First-principles data

Task: estimate the r2SCAN's bands fitted to HSE06's (without spin-orbit coupling) result for chalcopyrite-ordered GaInAs2 (temperature: 300, bands: hse06, carriers: holes, doping: 19).
Answer: electronic gap of the bands employed (HSE06 hybrid functional) 0.87 eV

Q: What does r2SCAN's bands fitted to HSE06's (without spin-orbit coupling) give for the Na-Sr-Hg-Bi compound NaSrHgBi (No. 131) (temperature: 300, bands: hse06, carriers: holes, doping: 19)?
A: The electronic gap of the bands employed (HSE06 hybrid functional) is 0.43 eV.

Task: estimate the r2SCAN's bands fitted to HSE06's (without spin-orbit coupling) result for FeSi-type osmium monosilicide (No. 198) (temperature: 600, bands: hse06, carriers: holes, doping: 19).
Answer: electronic gap of the bands employed (HSE06 hybrid functional) 1.14 eV